tetragonal AgCuHgGeTe₄ [I4̄] was studied in HSE06+D3, where its volume equals 28.9 Å³/atom.
Within r2SCAN+rVV10, rhombohedral SrAl₂Sb₂O₇ [R32] is found to have a shear modulus of 28 GPa and a Young's modulus of 73 GPa.
Within r2SCAN+rVV10, cubic Sc₂GeTe₄ [Fd3̄m] is found to have a volume of 31.9 Å³/atom.
orthorhombic Ba₄In₆O₁₃ [Iba2] was studied in HSE, where its formation energy equals -1.98 eV/atom.
Within r²SCAN, a (112̄1)-oriented trigonal TaGeSi surface [P3₂12] is found to have a work function of 4.39 eV.
a (102)-oriented tetragonal Pd₂AgAl surface [P4/mmm] was studied in r²SCAN, where its work function equals 4.72 eV.
Within r²SCAN, orthorhombic TmWC₂ [Pnma] (remark: 4f moments left out) is found to have a net magnetic moment of 0.00 μB/atom.
A cobalt interstitial in perovskite YRuO₃ was studied in r²SCAN, where its binding energy of one added Co atom equals -3.18 eV, its volume that one added Co atom takes up equals 9.6 Å³ and its change of the cell's net moment with one Co atom added equals 3 μB.